PBEsol+D3(BJ) gives a (0 1 0)-oriented monoclinic Al3As3GaP surface (Cm) (10.0 Å film) an ionization potential of 5.26 eV.
PBEsol predicts that monoclinic AlAs2GaInP (Cc) has a hole mass (harmonic mean over directions) of 0.147 m_e and an energy of mixing from In2AlPAs2 and Ga2AlPAs2 in the Cm structure of 3.557 meV/atom.